Computed values

crystal & case & method & remark & result \\
\hline
hydroxylated hexagonal La$_2$O$_3$(0001) (10.0 OH/nm²) & MoCl5 adsorbed, lateral cell area: 1.20 nm² & r2SCAN+rVV10 & includes a rearrangement of the surface; the slab has a lower form; the surface has many forms, and lower ones may exist & shortest adsorbate–surface Mo–O distance (Mo of the adsorbate, O of the surface) 1.75 angstrom; shortest adsorbate–surface Cl–La distance (Cl of the adsorbate, La of the surface) 3.00 angstrom; shortest adsorbate–surface Cl–H distance (Cl of the adsorbate, H of the surface) 2.16 angstrom; maximum Mo-Cl bond elongation upon adsorption 15 %; Q$_{Bader}$(adsorbate) -0.67 e \\
wurtzite CoO(0001) with 5.7 bridging OH per nm² (a model of native cobalt oxide) & MoO2Cl2 adsorbed on a full inhibitor layer of butylphosphonic acid (bound by BuPO3H2 → PC4H10O3* + H*; 2.8 per nm²), less one molecule per cell,, lateral cell area: 1.40 nm² & r2SCAN+rVV10 & - & shortest adsorbate–surface Mo–O distance (Mo of the adsorbate, O of the surface) 2.10 angstrom; shortest adsorbate–surface O–Co distance (O of the adsorbate, Co of the surface) 1.87 angstrom; h(Mo) of the precursor above the uppermost heavy atom of the unperturbed layer -3.7 angstrom; Q$_{Bader}$(adsorbate) -0.32 e \\
OH-terminated a-MoO$_3$ (4.1 OH/nm²) as a model for molybdenum native oxide & bis(ethylbenzene)molybdenum adsorbed, lateral cell area: 1.46 nm² & r2SCAN+rVV10 & one patch of a glass that a learned potential made & shortest adsorbate–surface Mo–O distance (Mo of the adsorbate, O of the surface) 2.09 angstrom; maximum Mo-C bond elongation upon adsorption 5 %; Q$_{Bader}$(adsorbate) 1.73 e \\
(101)-oriented α-cristobalite SiO$_2$ capped with 4.9 OCH$_3$ per nm² of surface & MoCl5 adsorbed, lateral cell area: 1.63 nm² & r2SCAN+rVV10 & - & shortest adsorbate–surface Mo–O distance (Mo of the adsorbate, O of the surface) 2.25 angstrom; maximum Mo-Cl bond elongation upon adsorption 3 %; Q$_{Bader}$(adsorbate) -0.11 e \\